Within DFT-r2SCAN, Ti2Mn3Fe [R-3m] (remark: metallic, and in good metals electrons carry most of the heat) is found to have a B/G of 1.63, a compressional wave velocity of 6.30 km s⁻¹, a v$_{t}$ of 3.66 km s⁻¹, an average sound velocity of 4.06 km s⁻¹, a Debye characteristic temperature of 511 K and an amorphous limit of the lattice thermal conductivity of 1.4 W/m·K.